ordered Mg$_{0.5}$Zn$_{0.5}$Se (Pmn2$_{1}$)
functional: r2SCAN+rVV10
density: 4.25 g/cm³
energy above competing phases: 25 meV/atom
cohesive energy: 3.35 eV/atom

AsSe$_{4}$Te (C2/m)
functional: r2SCAN+D4
magnetic moment: 0.00 μB per atom

Ir$_{2}$MgTb$_{2}$ (C2/c), (010) facet
functional: r2SCAN
surface energy: 1.31 J/m²

Bi$_{2}$CaO$_{9}$Ta$_{2}$ (Cmc2$_{1}$)
functional: an optimally tuned hybrid (PBE-based)
tuned share of exact exchange at short range: 26.1 %
spread of the Wannier function that it's tuned on: 1.14 Å²

ordered In$_{0.5}$Al$_{0.5}$N (Pna2$_{1}$)
functional: r2SCAN
remark: no self-trapped carrier was found
hole self-trapping energy: 0.00 eV

AgCu2AsTe4 (I-42m), (114) slab
functional: r2SCAN+rVV10
surface energy: 0.46 J/m²

GeLu$_{2}$Te (I4$_{1}$/amd), elements: metals
functional: r2SCAN+rVV10
energy of the cheapest swap of two unlike atoms: -0.15 eV

Br$_{9}$C$_{2}$La$_{5}$ (P$\bar{1}$)
functional: r2SCAN
density: 5.20 g/cm³
energy above competing phases: -25 meV/atom
cohesive energy: 4.86 eV/atom

Ag2CuGeSe4 (I-42m)
functional: r2SCAN+rVV10
formation energy: -0.19 eV per atom

TiTaRe2 (Fm-3m), (210) surface
functional: r2SCAN
surface energy: 3.59 J/m²

AgMgGaTe3 (Cm)
functional: r2SCAN
density: 5.08 g/cm³
energy above competing phases: 29 meV/atom
cohesive energy: 2.92 eV/atom

YB (R-3m)
functional: r2SCAN+rVV10
shear modulus: 31 GPa
Young's modulus: 83 GPa

Ni$_{2}$Se (Cmcm)
functional: r2SCAN
bulk modulus: 35 GPa

Br$_{4}$GeMg (P2/m)
functional: r2SCAN+rVV10
formation energy: -1.12 eV per atom

Sr3Al2O6 (R32)
functional: HSE06
computed least direct gap: 5.07 eV
computed band gap with spin-orbit coupling: 5.07 eV
expt.: Sr3Al2O6 (Pa-3): band gap = 6.3 eV

Ca$_{2}$O$_{6}$TeZn (P2$_{1}$/c)
functional: HSE06
computed band gap: 4.22 eV

AuMgYb (Pnma)
functional: r2SCAN
formation energy: -0.73 eV per atom

Ag$_{6}$O$_{8}$SeSi (I4$_{1}$/amd)
functional: HSE06
computed band gap: 0.81 eV

Al$_{7}$CrO$_{32}$Ru$_{8}$ (P$\bar{1}$)
functional: r2SCAN
remark: the magnetic order is undecided
magnetic moment: 0.00 μB per atom

Y3ZrN4 (Cmmm), (010) surface
functional: r2SCAN+rVV10
surface energy: 1.47 J/m²

Ga$_{2}$S$_{2}$Te (Cc)
functional: r2SCAN
magnetic moment: 0.00 μB per atom

AgMnO$_{4}$P (P$\bar{1}$)
functional: r2SCAN+U
shear modulus: 28 GPa
Young's modulus: 76 GPa

AuFePd$_{6}$ (P4/mmm), (112) facet
functional: r2SCAN
remark: on (112), with the saddle 0.71 eV below the gas
barrier to splitting gaseous H2S in r2SCAN: 0.00 eV

GaHf$_{27}$N$_{54}$Zr$_{26}$ (P$\bar{1}$)
functional: r2SCAN
computed band gap: 0.00 eV